Computed values

r2SCAN run on Ni2VS4 (space group #74) (remark: metallic, and in good metals electrons carry most of the heat) finished: bulk/shear modulus ratio = 1.89, longitudinal wave velocity = 5.78 km s⁻¹, S-wave velocity V_S = 3.22 km s⁻¹, average sound velocity = 3.58 km s⁻¹, Θ_D = 424 K, κ_L,min = 1.1 W/m·K
r2SCAN run on AgPd2Te2 (space group #12) finished: Drude plasma frequency = 5.19 eV, root-mean-square Fermi velocity = 5.59 ×10⁵ m/s, electrical resistivity times electron MFP = 11.3 ×10⁻¹⁶ Ω m², lowest Drude plasma frequency = 5.01 eV, ħω_p (max) = 5.52 eV, ρλ along the most favorable axis = 11.2 ×10⁻¹⁶ Ω m²
r2SCAN run on BaGa2Ge2O8 (space group #15) finished: Ge 4s electron count per atom (filled states) = 0.5, VBM-referenced center of mass of the occupied Ge 4s partial DOS = -6.48 eV, Ge 4p electron count per atom (filled states) = 1.0, VBM-referenced center of mass of the occupied Ge 4p partial DOS = -3.24 eV, O 2p electron count per atom (filled states) = 5.0, VBM-referenced center of mass of the occupied O 2p partial DOS = -1.64 eV
r²SCAN+U run on NiAsO3 (space group #1) finished: Bader partial charge averaged over Ni sites = 1.37 e, Bader partial charge averaged over As sites = 2.31 e, Bader partial charge averaged over O sites = -1.23 e
r2SCAN run on Ba4YSn3O12 (space group #229) finished: Drude plasma frequency = 1.30 eV, root-mean-square Fermi velocity = 1.66 ×10⁵ m/s, electrical resistivity times electron MFP = 49.7 ×10⁻¹⁶ Ω m², spin polarization P of the electric current = -97 %
r2SCAN run on Eu3Rh (space group #62), 151Eu Mössbauer spectrum finished: average isomer shift relative to EuF3 = -4.1 mm/s
r2SCAN run on KMnNpO6 (space group #149) finished: energy above the convex hull = 108 meV atom⁻¹, atomization energy per atom = 5.16 eV atom⁻¹, density = 5.05 g cm⁻³, SOC-corrected formation energy = -2.378 eV atom⁻¹
r2SCAN run on KMnO4 (space group Pnma) finished: shear modulus μ = 7.0 GPa, Young modulus = 18.9 GPa, Poisson's ratio ν = 0.35, density = 2.79 g cm⁻³, bulk modulus of elasticity = 20.7 GPa, universal anisotropy factor A_U = 3.9; vs experiment: density = 2.703 g/cm³ (orthorhombic, H0_2)
r2SCAN run on Ca2Au4ZnGa3 (space group P-4m2) finished: D(E_F) = 0.44 per eV per atom
r2SCAN run on Ba2PdGa3 (space group #69) finished: Ga 4p electron count per atom (filled states) = 2.5, mean energy of the filled gallium 4p states measured from the Fermi level = -2.08 eV
r2SCAN run on NbPd4Al5 (space group #123) finished: computed bandgap = 0.0 eV
r²SCAN shifted to the HSE06 gap run on TcP3 (space group #62) finished: zero-frequency electronic refractive index = 4.11, high-frequency relative permittivity = 16.9, refractive index at a wavelength of 589 nm = 4.47, static electronic birefringence = 0.298, Δn at 589 nm = 0.428, lowest photon energy with direct absorption coefficient α_dir ≥ 1 μm⁻¹ = 0.98 eV